Simulation summary

PBEsol run on HfTaNb4N6 in P-6m2 finished: density of states N(E) averaged over approximately E_F ± 0.4 eV = 0.241 states/eV per atom
r2SCAN run on L12 TaCo3 in Pm-3m, Pb substituting for Ta, 1 in 8 finished: density of states N(E) averaged over approximately E_F ± 0.4 eV = 0.892 states/eV per atom
PBEsol run on LaAu10Ag2 in P-1 finished: density of states N(E) averaged over approximately E_F ± 0.4 eV = 0.298 states/eV per atom
HSE12 run on Co2Pt3NiAu2 in P-1 finished: density of states N(E) averaged over approximately E_F ± 0.4 eV = 0.265 states/eV per atom, spin polarisation in the vicinity of the Fermi level = -13.74 %, maximum site-projected spin moment = 2.345 μ_B
rMS-RPBEl run on TiTa6W in Pm-3, manganese at the titanium position, substituted fraction x = 1/4 finished: density of states N(E) averaged over approximately E_F ± 0.4 eV = 0.977 states/eV per atom, spin polarisation in the vicinity of the Fermi level = 1.08 %, total spin magnetic moment of the cell = 3.837 μ_B, maximum site-projected spin moment = 3.219 μ_B
rVV10 run on HfZrNb2S8 in C2/m, neutral S vacancy (site 4 of 4), 24-atom cell finished: density of states N(E) averaged over approximately E_F ± 0.4 eV = 0.585 states/eV per atom
HSE06 run on FeCo6Al5 in C2/m, Cd substituting for Al (site 3 of 3), 1 in 15 finished: density of states N(E) averaged over approximately E_F ± 0.4 eV = 0.380 states/eV per atom, spin polarisation in the vicinity of the Fermi level = -20.18 %, total spin magnetic moment of the cell = 24.65 μ_B, maximum site-projected spin moment = 3.261 μ_B
PBEsol run on Ir4CuAl5 in P4/mmm, iron at the copper position, substituted fraction x = 1/4 finished: density of states N(E) averaged over approximately E_F ± 0.4 eV = 0.237 states/eV per atom, spin polarisation in the vicinity of the Fermi level = -1.76 %, total spin magnetic moment of the cell = 0.824 μ_B, maximum site-projected spin moment = 0.911 μ_B
PBEsol run on Ti3Ir2In3 in P-62m finished: density of states N(E) averaged over approximately E_F ± 0.4 eV = 0.536 states/eV per atom
r2SCAN run on Si2CGe in Pm finished: density of states N(E) averaged over approximately E_F ± 0.4 eV = 0.098 states/eV per atom
OFR2 run on Ti4NbCN4 in R-3m, phosphorus at the nitrogen position (next to 6 Ti), P doping level: 25% finished: density of states N(E) averaged over approximately E_F ± 0.4 eV = 0.446 states/eV per atom
HISS run on Ta3Mo in P-1 finished: density of states N(E) averaged over approximately E_F ± 0.4 eV = 0.804 states/eV per atom